Computed values

amorphous SiO2 with 4.1 OH per nm², (ethylcyclopentadienyl)(pyrrolyl)ruthenium adsorbed on a full inhibitor layer of acetic acid (bound by AcOH + OH* → C2H3O2* + H2O; 3.4 per nm²), 1.45 nm² cell by transition-state theory on ωB97M-V//r2SCAN+rVV10 (remark: not checked against measurements; one patch of a glass that a learned potential made; the slab has a lower form; with estimated vibrations) -> activation energy of non-dissociative desorption at 250 °C (Arrhenius) 0.74 eV, log10 of the first-order rate constant for molecular desorption in s⁻¹ at 150 °C 9.1, log10 of the first-order rate constant for molecular desorption in s⁻¹ at 250 °C 10.8, log10 of the first-order rate constant for molecular desorption in s⁻¹ at 350 °C 11.9
a-HfO2 (6.7 OH/nm²), isopropanol adsorbed, 1.19 nm² cell by transition-state theory on rev-vdW-DF2//r2SCAN+rVV10 (remark: not checked against measurements; one patch of a glass that a learned potential made) -> activation energy of non-dissociative desorption at 250 °C (Arrhenius) 0.94 eV, log10 of the first-order rate constant for molecular desorption in s⁻¹ at 150 °C 6.0, log10 of the first-order rate constant for molecular desorption in s⁻¹ at 250 °C 8.2, log10 of the first-order rate constant for molecular desorption in s⁻¹ at 350 °C 9.7, log10 of the first-order rate constant for molecular desorption in s⁻¹ at 450 °C 10.7
amorphous Al2O3 with 7.2 OH per nm², bis(ethylbenzene)molybdenum adsorbed on a full inhibitor layer of (dimethylamino)trimethylsilane (bound by SiMe3(NMe2) + H* → SiC3H9* + C2H7N; 2.7 per nm²), 1.11 nm² cell by transition-state theory on optB88-vdW//r2SCAN+rVV10 (remark: not checked against measurements; crowded by its periodic images; one patch of a glass that a learned potential made; the slab has a lower form; with estimated vibrations) -> activation energy of non-dissociative desorption at 250 °C (Arrhenius) 1.05 eV, log10 of the first-order rate constant for molecular desorption in s⁻¹ at 150 °C 5.9, log10 of the first-order rate constant for molecular desorption in s⁻¹ at 250 °C 8.3, log10 of the first-order rate constant for molecular desorption in s⁻¹ at 350 °C 9.9
Cu (111), bare, tricarbonyl(2,3-dimethylbutadiene)ruthenium adsorbed on a full inhibitor layer of pyridine (bound by pyridine → C5H4N* + ½ H2; 4.7 per nm²), less one molecule per cell,, 1.48 nm² cell by transition-state theory on rev-vdW-DF2//r2SCAN+rVV10 (remark: not checked against measurements; with estimated vibrations) -> activation energy of non-dissociative desorption at 250 °C (Arrhenius) 0.66 eV, log10 of the first-order rate constant for molecular desorption in s⁻¹ at 150 °C 10.6, log10 of the first-order rate constant for molecular desorption in s⁻¹ at 250 °C 12.1
amorphous Si3N4 with surface densities of 4.3 NH2 and 4.3 NH per nm², bis(cyclopentadienyl)dihydridomolybdenum adsorbed on a full inhibitor layer of acetylacetone (enol) (bound by Hacac + NH2* → C5H7O2* + NH3; 3.4 per nm²), less one molecule per cell,, 1.16 nm² cell by transition-state theory on rev-vdW-DF2//r2SCAN+rVV10 (remark: not checked against measurements; one patch of a glass that a learned potential made; the slab has a lower form; with estimated vibrations) -> activation energy of non-dissociative desorption at 250 °C (Arrhenius) 0.55 eV, log10 of the first-order rate constant for molecular desorption in s⁻¹ at 150 °C 10.4, log10 of the first-order rate constant for molecular desorption in s⁻¹ at 250 °C 11.7, log10 of the first-order rate constant for molecular desorption in s⁻¹ at 350 °C 12.5
Mo (110), bare, Mo(CO)6 adsorbed on a full inhibitor layer of butylamine (bound by BuNH2 → C4H10N* + ½ H2; 5.9 per nm²), less one molecule per cell,, 1.54 nm² cell by transition-state theory on optB88-vdW//r2SCAN+rVV10 (remark: not checked against measurements; it binds more strongly between the inhibitors; its electronic state is in doubt; with estimated vibrations) -> activation energy of non-dissociative desorption at 250 °C (Arrhenius) 0.55 eV, log10 of the first-order rate constant for molecular desorption in s⁻¹ at 150 °C 9.9, log10 of the first-order rate constant for molecular desorption in s⁻¹ at 250 °C 11.1, log10 of the first-order rate constant for molecular desorption in s⁻¹ at 350 °C 12.0
Ru (0001), bare, tricarbonyl(cycloheptatriene)molybdenum adsorbed, 1.01 nm² cell by transition-state theory on rev-vdW-DF2//r2SCAN+rVV10 (remark: this method missed its lab check on desorption; the adsorbed molecule has a nearly broken bond) -> activation energy of non-dissociative desorption at 250 °C (Arrhenius) 4.55 eV, log10 of the first-order rate constant for molecular desorption in s⁻¹ at 150 °C -33.8, log10 of the first-order rate constant for molecular desorption in s⁻¹ at 250 °C -23.5, log10 of the first-order rate constant for molecular desorption in s⁻¹ at 350 °C -16.5, log10 of the first-order rate constant for molecular desorption in s⁻¹ at 450 °C -11.4
W (110), bare, MoCl5 adsorbed on a full inhibitor layer of butanoic acid (bound by nPrCOOH → C4H7O* + O* + ½ H2; 4.0 per nm²), 1.48 nm² cell by transition-state theory on rev-vdW-DF2//r2SCAN+rVV10 (remark: not checked against measurements; with estimated vibrations) -> activation energy of non-dissociative desorption at 400 °C (Arrhenius) 1.04 eV, log10 of the first-order rate constant for molecular desorption in s⁻¹ at 250 °C 8.7, log10 of the first-order rate constant for molecular desorption in s⁻¹ at 400 °C 10.9, log10 of the first-order rate constant for molecular desorption in s⁻¹ at 550 °C 12.3
bare Co(0001), bis(ethylcyclopentadienyl)ruthenium adsorbed on a full inhibitor layer of bis(dimethylamino)dimethylsilane (bound by SiMe2(NMe2)2 → SiC6H17N2* + ½ H2; 0.7 per nm²), 1.47 nm² cell by transition-state theory on r2SCAN+rVV10 (remark: not checked against measurements; the inhibitors move aside, over an unknown barrier; with estimated vibrations) -> activation energy of non-dissociative desorption at 250 °C (Arrhenius) 0.63 eV, log10 of the desorption prefactor of the molecularly adsorbed species in s⁻¹ at 250 °C 18.2, log10 of the first-order rate constant for molecular desorption in s⁻¹ at 150 °C 10.7, log10 of the first-order rate constant for molecular desorption in s⁻¹ at 250 °C 12.1, log10 of the first-order rate constant for molecular desorption in s⁻¹ at 350 °C 13.1
clean TiN(100), MoO2Br2 adsorbed on a full inhibitor layer of acetic acid (bound by AcOH → C2H3O2* + ½ H2; 5.6 per nm²), 1.78 nm² cell by transition-state theory on r2SCAN+rVV10 (remark: not checked against measurements; the adsorbed precursor is ionized, so this holds only at about one per cell; with estimated vibrations) -> activation energy of non-dissociative desorption at 400 °C (Arrhenius) 0.73 eV, log10 of the desorption prefactor of the molecularly adsorbed species in s⁻¹ at 400 °C 17.0, log10 of the first-order rate constant for molecular desorption in s⁻¹ at 250 °C 9.9, log10 of the first-order rate constant for molecular desorption in s⁻¹ at 400 °C 11.5, log10 of the first-order rate constant for molecular desorption in s⁻¹ at 550 °C 12.5
amorphous WO3 with 4.1 OH per nm² (a model of tungsten's native oxide), pyridine adsorbed, 1.46 nm² cell by transition-state theory on HSE06-D3(BJ)//r2SCAN+rVV10 (remark: not checked against measurements; one patch of a glass that a learned potential made) -> activation energy of non-dissociative desorption at 250 °C (Arrhenius) 1.08 eV, log10 of the first-order rate constant for molecular desorption in s⁻¹ at 150 °C 4.4, log10 of the first-order rate constant for molecular desorption in s⁻¹ at 250 °C 6.9, log10 of the first-order rate constant for molecular desorption in s⁻¹ at 350 °C 8.5, log10 of the first-order rate constant for molecular desorption in s⁻¹ at 450 °C 9.7